First-principles data

an In dangling bond (backed by two P and one O) near the interface of Al2O3 on In-terminated InP(001), 0.4 Å into the InP from interface 2, the lower cation-terminated (001) face of InP against Al2O3, total charge 0, reaction: In-H + H′2 → In-H′ + HH′ by RPBE (remark: one path at one site in one model; not checked against measurements) => IS energy vs. isolated neutral passivated site + H2(g) 0.39 eV, transition-state energy relative to the isolated neutral passivated site and gas-phase H2 1.03 eV